Relaxed structures from a DFT study of the Ga vacancy at the Ga core of the 90° Shockley partial in GaSb (F-43m)

They can include metastable forms and reference structures, such as a clean host or a free molecule. Learned potentials proposed many of the starting structures, and made any amorphous part.

The defect in the dipole's cell (Ga287Sb288, charge -1), relaxed in r2SCAN:
575
Lattice="21.2393 -21.3152 0.0118 23.7565 21.3152 -0.032 0 0 17.3492" pbc="T T T"
Sb 22.131 -18.206 0.02
Ga 24.608 -17.308 0.022
Sb 24.495 -14.651 0.013
Sb 16.977 -14.635 0.013
Ga 19.487 -13.744 0.015
Ga 26.962 -13.719 0.006
Sb 11.884 -11.095 0.023
Sb 19.446 -11.083 0.008
Sb 26.924 -11.076 -0.001
Ga 21.955 -10.199 0.005
Sb 21.981 -7.54 0
Ga 24.489 -6.651 -0.003
Ga 31.921 -6.702 0.011
Ga 9.323 -6.61 0.02
Ga 16.985 -6.605 -0.002
Sb 31.966 -4.051 0.009
Sb 24.603 -3.991 -0.007
Sb 9.253 -3.939 0.025
Ga 4.158 -3.104 0.025
Ga 1.248 0.451 0.045
Sb 8.283 3.107 -0.001
Sb 38.352 3.065 0.006
Ga 25.353 4.005 -0.012
Ga 40.85 4.021 -0.007
Sb 33.094 6.604 0.021
Sb 18.044 6.651 -0.013
Sb 25.49 6.665 -0.008
Ga 20.523 7.543 -0.015
Ga 28.012 7.547 -0.001
Ga 35.626 7.525 -0.005
Sb 20.567 10.196 -0.006
Sb 28.063 10.213 -0.003
Ga 15.613 11.044 0.018
Ga 23.051 11.101 -0.012
Ga 30.582 11.103 0.013
Sb 23.024 13.76 -0.012
Sb 30.569 13.776 -0.001
Ga 18.056 14.573 -0.019
Ga 25.516 14.655 -0.011
Sb 25.416 17.314 -0.015
Ga 20.406 18.183 -0.016
Sb 3.797 -0.446 0.118
Ga 8.739 0.444 0.118
Ga 33.066 3.91 0.065
Sb 15.585 13.681 0.061
Ga 34.466 -3.262 0.183
Sb 34.985 -0.682 0.689
Ga 12.109 0.705 1.832
Sb 37.624 -0.655 1.919
Sb 16.026 -0.265 1.905
Sb 13.254 -3.875 2.03
Ga 14.417 4.051 2.025
Sb 30.631 -11.094 2.142
Ga 13.174 -6.555 2.105
Ga 15.854 -2.914 2.13
Sb 31.1 -0.497 2.115
Sb 23.7 -0.442 2.134
Ga 18.614 0.428 2.113
Ga 26.254 0.459 2.084
Ga 42.52 0.474 2.143
Sb 19.085 3.081 2.115
Sb 26.62 3.104 2.142
Sb 11.875 3.3 2.081
Ga 21.585 3.979 2.145
Ga 7.045 4.056 2.139
Sb 14.357 6.688 2.146
Ga 9.423 7.594 2.098
Sb 21.656 17.287 2.15
Sb 18.394 -18.191 2.181
Ga 20.885 -17.291 2.187
Sb 20.757 -14.64 2.179
Sb 28.197 -14.62 2.158
Ga 15.659 -13.791 2.182
Ga 23.251 -13.753 2.177
Sb 15.654 -11.103 2.172
Sb 23.204 -11.098 2.169
Ga 33.134 -10.291 2.153
Ga 10.62 -10.168 2.195
Ga 18.178 -10.197 2.178
Ga 25.694 -10.201 2.17
Sb 33.117 -7.664 2.159
Sb 10.636 -7.473 2.186
Sb 18.209 -7.525 2.177
Sb 25.715 -7.55 2.163
Ga 28.209 -6.67 2.156
Ga 20.737 -6.645 2.17
Sb 5.469 -3.965 2.2
Sb 20.849 -3.984 2.165
Sb 28.301 -4.014 2.155
Ga 38.006 -3.27 2.165
Ga 30.796 -3.156 2.181
Ga 23.376 -3.091 2.157
Ga 7.982 -3.021 2.231
Sb 4.609 3.1 2.18
Ga 36.933 3.861 2.167
Ga 29.192 3.964 2.154
Sb 21.743 6.641 2.153
Sb 29.287 6.639 2.158
Sb 36.885 6.57 2.156
Ga 16.838 7.542 2.154
Ga 31.833 7.501 2.203
Ga 24.24 7.552 2.157
Sb 16.851 10.179 2.181
Sb 24.298 10.215 2.16
Sb 31.865 10.196 2.179
Ga 19.325 11.078 2.162
Ga 26.803 11.113 2.162
Sb 19.291 13.727 2.164
Sb 26.79 13.778 2.161
Ga 21.764 14.632 2.158
Ga 29.301 14.683 2.169
Ga 24.125 18.193 2.15
Sb 23.784 20.853 2.165
Ga 35.591 -6.817 2.27
Ga 5.122 0.46 2.264
Sb 34.285 3.01 2.287
Sb 35.563 -4.186 2.37
Sb 7.728 -0.351 2.434
Ga 33.547 0.444 2.604
Sb 12.703 -0.458 4.124
Ga 12.047 -3.056 4.243
Sb 41.235 -0.464 4.248
Ga 29.864 0.445 4.236
Ga 38.659 0.452 4.202
Sb 16.973 -14.65 4.344
Sb 24.488 -14.656 4.346
Ga 19.486 -13.759 4.345
Ga 26.966 -13.766 4.342
Sb 19.449 -11.099 4.338
Sb 26.911 -11.121 4.334
Ga 29.392 -10.25 4.318
Ga 14.397 -10.159 4.333
Ga 21.958 -10.212 4.337
Sb 21.988 -7.553 4.328
Sb 29.383 -7.618 4.324
Sb 14.415 -7.469 4.309
Ga 31.884 -6.85 4.327
Ga 24.49 -6.655 4.329
Ga 16.957 -6.587 4.34
Sb 31.883 -4.233 4.324
Sb 24.603 -3.999 4.318
Sb 17.03 -3.916 4.323
Ga 19.598 -3.069 4.327
Ga 27.107 -3.106 4.318
Sb 27.373 -0.452 4.289
Sb 19.863 -0.416 4.315
Ga 15.272 0.405 4.314
Ga 22.443 0.45 4.309
Ga 1.265 0.459 4.332
Sb 15.431 3.092 4.28
Sb 22.832 3.097 4.306
Sb 30.426 3.062 4.35
Sb 38.321 3.096 4.319
Sb 8.208 3.229 4.348
Ga 17.92 3.971 4.301
Ga 25.363 3.996 4.308
Ga 40.846 4.006 4.31
Ga 10.653 4.162 4.293
Sb 18.029 6.629 4.326
Sb 25.499 6.663 4.318
Sb 10.652 6.777 4.272
Ga 20.514 7.525 4.321
Ga 35.627 7.506 4.336
Ga 13.149 7.577 4.31
Ga 28.023 7.553 4.321
Sb 13.127 10.206 4.328
Sb 20.558 10.179 4.326
Sb 28.08 10.228 4.325
Ga 23.042 11.09 4.329
Ga 30.603 11.134 4.338
Sb 23.013 13.747 4.327
Sb 30.614 13.821 4.333
Ga 18.056 14.594 4.342
Ga 25.503 14.641 4.326
Sb 25.393 17.298 4.321
Ga 20.413 18.199 4.314
Sb 22.136 -18.204 4.354
Ga 24.613 -17.305 4.36
Sb 11.883 -11.109 4.357
Ga 9.382 -6.522 4.365
Sb 39.22 -4.072 4.359
Sb 9.389 -3.815 4.375
Ga 4.123 -3.117 4.356
Sb 3.778 -0.456 4.36
Sb 33.088 6.591 4.404
Ga 15.623 11.028 4.358
Sb 15.606 13.656 4.401
Ga 34.293 -3.288 4.534
Ga 33.049 3.896 4.462
Ga 8.809 0.666 4.737
Sb 33.803 -0.695 5.057
Ga 11.055 0.66 5.821
Sb 31.15 -0.667 6.256
Sb 37.671 -0.503 6.435
Ga 42.502 0.457 6.424
Sb 11.826 3.156 6.403
Sb 18.366 -18.204 6.516
Ga 20.865 -17.309 6.521
Sb 20.745 -14.654 6.517
Sb 28.191 -14.611 6.53
Ga 23.241 -13.768 6.517
Ga 15.707 -13.743 6.513
Sb 15.678 -11.074 6.497
Sb 23.194 -11.112 6.509
Sb 30.631 -11.088 6.492
Ga 33.127 -10.26 6.51
Ga 10.621 -10.175 6.526
Ga 18.201 -10.192 6.504
Ga 25.683 -10.22 6.501
Sb 25.699 -7.57 6.498
Sb 33.113 -7.631 6.522
Sb 10.635 -7.481 6.531
Sb 18.23 -7.531 6.488
Ga 28.191 -6.707 6.494
Ga 13.174 -6.568 6.504
Ga 20.753 -6.649 6.493
Sb 28.253 -4.064 6.493
Sb 5.426 -4.008 6.519
Sb 20.87 -3.991 6.474
Sb 13.222 -3.881 6.5
Ga 30.743 -3.268 6.471
Ga 37.965 -3.169 6.507
Ga 7.919 -3.057 6.528
Ga 23.395 -3.095 6.485
Ga 15.824 -3.011 6.535
Sb 23.704 -0.444 6.465
Ga 18.667 0.441 6.548
Ga 26.222 0.476 6.466
Sb 4.596 3.113 6.524
Sb 19.112 3.087 6.486
Sb 26.598 3.118 6.487
Ga 14.318 4.01 6.463
Ga 21.621 3.979 6.482
Ga 29.152 4 6.487
Ga 37.04 3.988 6.527
Ga 7.041 4.068 6.542
Sb 21.748 6.642 6.49
Sb 14.331 6.657 6.479
Sb 29.271 6.664 6.5
Sb 36.952 6.656 6.503
Ga 16.821 7.519 6.498
Ga 24.249 7.541 6.489
Ga 31.809 7.54 6.539
Ga 9.424 7.595 6.462
Sb 16.844 10.163 6.525
Sb 24.296 10.202 6.494
Sb 31.856 10.22 6.516
Ga 19.326 11.055 6.496
Ga 26.8 11.092 6.495
Sb 19.301 13.702 6.496
Sb 26.773 13.755 6.494
Ga 21.764 14.642 6.494
Ga 29.279 14.647 6.496
Sb 21.66 17.302 6.488
Ga 24.133 18.206 6.49
Sb 23.813 20.87 6.47
Ga 35.599 -6.803 6.574
Sb 35.569 -4.172 6.643
Sb 7.336 -0.439 6.642
Ga 4.859 0.451 6.578
Sb 34.518 3.062 6.632
Sb 16.065 -0.351 6.719
Ga 35.239 0.489 6.938
Sb 11.056 -0.42 8.289
Ga 30.118 0.45 8.532
Sb 14.451 -7.522 8.649
Ga 11.721 -3.019 8.572
Sb 20.012 -0.462 8.64
Sb 27.529 -0.453 8.571
Sb 41.397 -0.464 8.633
Ga 38.91 0.437 8.556
Ga 22.52 0.454 8.635
Sb 30.462 3.091 8.628
Ga 10.691 4.092 8.588
Sb 10.65 6.72 8.618
Ga 13.138 7.556 8.648
Sb 22.123 -18.208 8.696
Ga 24.598 -17.308 8.699
Sb 24.491 -14.651 8.689
Sb 16.978 -14.638 8.688
Ga 19.49 -13.751 8.688
Ga 26.958 -13.719 8.686
Sb 11.883 -11.1 8.698
Sb 19.45 -11.091 8.678
Sb 26.922 -11.076 8.676
Ga 14.409 -10.197 8.672
Ga 21.958 -10.204 8.676
Ga 29.411 -10.196 8.658
Sb 29.426 -7.554 8.667
Sb 21.986 -7.544 8.668
Ga 16.992 -6.65 8.666
Ga 24.493 -6.652 8.667
Ga 31.921 -6.703 8.684
Ga 9.305 -6.626 8.699
Sb 31.966 -4.051 8.683
Sb 39.211 -4.1 8.652
Sb 9.216 -3.961 8.706
Sb 17.108 -3.992 8.651
Sb 24.608 -3.992 8.658
Ga 4.148 -3.105 8.703
Ga 19.659 -3.109 8.657
Ga 27.116 -3.095 8.657
Ga 1.236 0.45 8.722
Sb 8.274 3.106 8.677
Sb 22.845 3.102 8.657
Sb 38.353 3.063 8.681
Sb 15.517 3.235 8.675
Ga 33.065 3.908 8.738
Ga 17.998 4.047 8.663
Ga 25.367 4.007 8.66
Ga 40.851 4.018 8.668
Sb 33.093 6.602 8.696
Sb 18.063 6.683 8.671
Sb 25.492 6.665 8.665
Ga 28.014 7.544 8.672
Ga 35.626 7.521 8.669
Ga 20.546 7.559 8.663
Sb 13.127 10.183 8.654
Sb 20.573 10.208 8.67
Sb 28.059 10.208 8.671
Ga 15.613 11.044 8.694
Ga 23.058 11.106 8.663
Ga 30.577 11.094 8.688
Sb 15.586 13.682 8.736
Sb 23.023 13.762 8.663
Sb 30.555 13.763 8.675
Ga 18.057 14.574 8.656
Ga 25.515 14.655 8.665
Sb 25.41 17.313 8.661
Ga 20.408 18.184 8.659
Sb 3.778 -0.449 8.796
Ga 8.584 0.425 8.795
Ga 34.466 -3.26 8.857
Ga 14.943 0.675 8.995
Sb 34.985 -0.681 9.364
Ga 12.678 0.665 10.059
Sb 37.624 -0.654 10.594
Sb 13.243 -3.856 10.694
Sb 11.892 3.161 10.718
Sb 28.195 -14.624 10.836
Sb 23.203 -11.097 10.845
Sb 30.628 -11.09 10.818
Ga 33.13 -10.286 10.832
Ga 18.183 -10.213 10.849
Ga 25.692 -10.199 10.846
Sb 33.115 -7.66 10.835
Sb 18.22 -7.546 10.849
Sb 25.714 -7.547 10.839
Ga 20.746 -6.659 10.84
Ga 28.206 -6.665 10.833
Ga 13.182 -6.544 10.777
Sb 20.871 -3.998 10.84
Sb 28.298 -4.009 10.83
Ga 38.005 -3.269 10.84
Ga 23.394 -3.094 10.827
Ga 15.884 -3.048 10.805
Sb 31.091 -0.495 10.787
Sb 23.731 -0.445 10.801
Ga 18.916 0.441 10.844
Ga 26.275 0.46 10.752
Ga 42.526 0.474 10.825
Sb 19.145 3.1 10.837
Sb 26.627 3.107 10.818
Ga 36.933 3.859 10.842
Ga 21.638 3.995 10.832
Ga 29.197 3.966 10.829
Ga 7.038 4.05 10.813
Ga 14.31 4.142 10.826
Sb 29.291 6.642 10.833
Sb 36.885 6.568 10.832
Sb 21.758 6.653 10.834
Sb 14.357 6.754 10.839
Ga 9.418 7.599 10.776
Ga 16.852 7.557 10.846
Ga 24.254 7.559 10.835
Sb 24.302 10.219 10.836
Ga 19.332 11.086 10.84
Ga 26.806 11.114 10.838
Sb 19.293 13.734 10.84
Sb 26.788 13.777 10.837
Ga 21.767 14.637 10.834
Ga 29.297 14.68 10.847
Sb 21.658 17.29 10.827
Ga 24.127 18.196 10.83
Sb 18.393 -18.191 10.859
Ga 20.884 -17.292 10.866
Sb 20.756 -14.64 10.856
Ga 15.659 -13.795 10.857
Ga 23.249 -13.753 10.854
Sb 15.655 -11.108 10.85
Ga 10.624 -10.163 10.871
Sb 10.642 -7.466 10.86
Ga 35.59 -6.815 10.945
Sb 5.46 -3.97 10.878
Ga 30.794 -3.154 10.854
Ga 7.969 -3.027 10.921
Sb 16.426 -0.433 10.87
Sb 4.601 3.1 10.856
Ga 31.836 7.504 10.878
Sb 16.857 10.191 10.857
Sb 31.868 10.2 10.854
Sb 23.792 20.856 10.853
Sb 35.562 -4.184 11.045
Ga 5.089 0.457 10.951
Sb 34.283 3.01 10.962
Sb 7.676 -0.365 11.132
Ga 33.54 0.445 11.277
Sb 12.751 -0.383 12.577
Ga 12.1 -2.963 12.924
Sb 41.234 -0.463 12.926
Ga 29.862 0.446 12.914
Ga 38.658 0.453 12.877
Ga 10.683 4.126 12.905
Sb 10.661 6.751 12.926
Sb 22.137 -18.203 13.034
Ga 24.613 -17.305 13.038
Sb 24.487 -14.655 13.025
Sb 16.973 -14.65 13.021
Ga 19.486 -13.758 13.022
Ga 26.966 -13.767 13.018
Sb 11.885 -11.106 13.032
Sb 19.449 -11.098 13.018
Sb 26.91 -11.12 13.01
Ga 14.397 -10.152 13.007
Ga 21.957 -10.21 13.014
Ga 29.39 -10.248 12.994
Sb 21.987 -7.552 13.009
Sb 29.38 -7.616 13
Sb 14.419 -7.461 12.983
Ga 31.882 -6.849 13.004
Ga 24.489 -6.652 13.005
Ga 16.971 -6.608 13.01
Ga 9.396 -6.5 13.038
Sb 31.88 -4.232 12.999
Sb 39.22 -4.07 13.034
Sb 24.603 -3.996 12.999
Sb 17.064 -3.947 13.019
Sb 9.429 -3.791 13.04
Ga 4.127 -3.116 13.038
Ga 19.628 -3.082 13.001
Ga 27.106 -3.102 12.996
Sb 27.37 -0.448 12.972
Ga 1.274 0.46 13.027
Ga 22.54 0.451 13.006
Sb 15.442 3.075 12.957
Sb 22.856 3.104 13.001
Sb 30.426 3.063 13.027
Sb 38.321 3.097 12.995
Sb 8.224 3.222 13.014
Ga 17.921 3.967 13.011
Ga 25.379 4.004 12.99
Ga 40.846 4.006 12.987
Sb 18.035 6.628 13.009
Sb 25.509 6.669 12.997
Ga 20.518 7.527 13.002
Ga 35.627 7.509 13.011
Ga 13.143 7.594 13.013
Ga 28.031 7.56 12.998
Sb 13.123 10.219 13.011
Sb 20.561 10.182 13.002
Sb 28.087 10.234 13.001
Ga 15.622 11.033 13.034
Ga 23.044 11.092 13.005
Ga 30.61 11.144 13.013
Sb 23.015 13.75 13.004
Sb 30.626 13.833 13.006
Ga 18.056 14.596 13.018
Ga 25.505 14.643 13.003
Sb 25.395 17.3 12.999
Ga 20.413 18.201 12.99
Sb 3.791 -0.454 13.069
Sb 20.006 -0.438 13.061
Ga 15.278 0.374 13.093
Ga 33.049 3.897 13.137
Sb 33.089 6.594 13.08
Sb 15.605 13.66 13.075
Ga 34.29 -3.287 13.21
Ga 8.829 0.657 13.398
Sb 33.797 -0.694 13.733
Ga 11.148 0.731 14.343
Sb 31.148 -0.667 14.934
Sb 11.871 3.198 15.043
Ga 30.74 -3.268 15.147
Sb 37.667 -0.504 15.107
Ga 42.5 0.458 15.102
Ga 9.436 7.58 15.118
Sb 18.367 -18.203 15.192
Ga 20.866 -17.306 15.199
Sb 20.744 -14.65 15.196
Sb 28.199 -14.613 15.202
Ga 23.24 -13.765 15.194
Ga 15.706 -13.737 15.188
Sb 15.677 -11.067 15.172
Sb 23.192 -11.109 15.187
Sb 30.635 -11.098 15.16
Ga 33.125 -10.256 15.193
Ga 10.626 -10.163 15.2
Ga 18.199 -10.184 15.183
Ga 25.682 -10.217 15.176
Sb 25.696 -7.568 15.176
Sb 33.112 -7.628 15.2
Sb 10.649 -7.466 15.201
Sb 18.226 -7.523 15.176
Ga 35.598 -6.803 15.249
Ga 28.189 -6.706 15.171
Ga 20.75 -6.644 15.174
Ga 13.184 -6.527 15.172
Sb 28.25 -4.063 15.172
Sb 5.445 -4 15.194
Sb 20.865 -3.988 15.172
Sb 13.271 -3.84 15.164
Ga 37.964 -3.169 15.182
Ga 7.949 -3.06 15.192
Ga 23.391 -3.094 15.169
Ga 15.874 -2.894 15.181
Sb 23.722 -0.445 15.186
Ga 18.633 0.421 15.187
Ga 26.234 0.477 15.164
Sb 4.611 3.114 15.198
Sb 19.102 3.076 15.189
Sb 26.603 3.121 15.172
Ga 14.401 3.976 15.206
Ga 21.6 3.979 15.163
Ga 29.155 4.003 15.166
Ga 37.04 3.99 15.202
Ga 7.057 4.066 15.204
Sb 14.343 6.633 15.151
Sb 21.75 6.641 15.168
Sb 29.274 6.668 15.177
Sb 36.952 6.659 15.178
Ga 16.817 7.526 15.177
Ga 24.249 7.544 15.166
Ga 31.812 7.545 15.215
Sb 16.845 10.168 15.197
Sb 24.299 10.205 15.17
Sb 31.861 10.227 15.191
Ga 19.326 11.057 15.171
Ga 26.804 11.097 15.171
Sb 19.302 13.704 15.17
Sb 26.782 13.76 15.169
Ga 21.765 14.643 15.17
Ga 29.289 14.655 15.17
Sb 21.661 17.302 15.164
Ga 24.134 18.207 15.167
Sb 23.81 20.869 15.152
Sb 35.568 -4.172 15.317
Sb 7.419 -0.435 15.348
Ga 4.92 0.457 15.272
Sb 34.518 3.063 15.307
Sb 16.057 -0.256 15.506
Ga 35.236 0.49 15.612
Sb 11.299 -0.369 16.922
Ga 30.122 0.45 17.215
Ga 38.904 0.437 17.228
Ga 10.687 4.099 17.219
Ga 14.408 -10.182 17.345
Ga 29.415 -10.205 17.328
Sb 29.428 -7.56 17.339
Sb 14.451 -7.505 17.319
Sb 39.21 -4.101 17.326
Sb 17.074 -3.949 17.334
Ga 19.624 -3.082 17.339
Ga 27.113 -3.095 17.337
Ga 11.778 -3.015 17.26
Sb 27.535 -0.454 17.263
Sb 41.389 -0.466 17.305
Sb 19.942 -0.435 17.334
Ga 22.464 0.452 17.33
Sb 15.489 2.85 17.308
Sb 22.83 3.099 17.334
Sb 30.464 3.091 17.306
Ga 17.83 4.012 17.319
Sb 10.662 6.726 17.285
Ga 13.157 7.544 17.314
Sb 13.132 10.174 17.328
